First-principles data

Task: estimate the r2SCAN result for a gallium substitutional on germanium (Ga<sub>Ge</sub>) in HfCoGe (P4/nmm, no. 129) (1 out of 8).
Answer: lattice constant a 3.794 Å, lattice constant c 6.350 Å, mean distance from the doped site to its 4 nearest neighbours 2.411 Å and change in volume per atom 0.320 %

Task: estimate the r2SCAN result for Ti5Mo3C2N2 (C2).
Answer: lattice constant a 5.887 Å, lattice constant b 8.673 Å and lattice constant c 5.949 Å

Q: What does r2SCAN give for a tin substitutional on aluminum (Sn<sub>Al</sub>) (site 2 of 3) in Ti<sub>2</sub>Cu<sub>3</sub>Al<sub>3</sub> (Pmmm, no. 47) (1 out of 12)?
A: The lattice constant a is 3.863 Å, the lattice constant b is 3.910 Å, the lattice constant c is 7.581 Å, the mean distance from the doped site to its 12 nearest neighbours is 2.788 Å and the change in volume per atom is 1.458 %.

Task: estimate the r²SCAN+D3(BJ) result for a tantalum substitutional on niobium (Ta<sub>Nb</sub>) (site 1 of 2) in Hf<sub>2</sub>ZrNb<sub>2</sub>S<sub>10</sub> (P3m1, no. 156) (1 out of 6).
Answer: lattice constant a 3.539 Å, lattice constant c 29.33 Å, mean distance from the doped site to its 6 nearest neighbours 2.484 Å and change in volume per atom -0.015 %

Q: What does r2SCAN give for BiSF (P6<sub>3</sub>mc, no. 186)?
A: The lattice constant a is 4.043 Å and the lattice constant c is 9.227 Å.

Q: What does r²SCAN+rVV10 give for ordered MoS<sub>0.5</sub>Se<sub>1.5</sub> (Pmm2, no. 25)?
A: The lattice constant a is 3.271 Å, the lattice constant b is 12.96 Å and the lattice constant c is 5.664 Å.

Q: What does r2SCAN give for Pb substituting for Al in TaIrAl2 (P4/mmm) (1 in 16)?
A: The lattice constant a is 2.932 Å, the lattice constant c is 7.111 Å, the mean distance from the doped site to its 13 nearest neighbours is 2.904 Å and the change in volume per atom is 2.143 %.

Q: What does r2SCAN give for a bismuth substitutional on selenium (Bi<sub>Se</sub>) (site 1 of 3) in a sheet of Hf<sub>2</sub>PtS<sub>3</sub>Se<sub>3</sub> (1 out of 9)?
A: The lattice constant a is 3.645 Å, the lattice constant b is 18.65 Å, the height between the outermost atoms is 3.873 Å, the mean distance from the doped site to its 3 nearest neighbours is 3.006 Å and the change in area per atom is -0.226 %.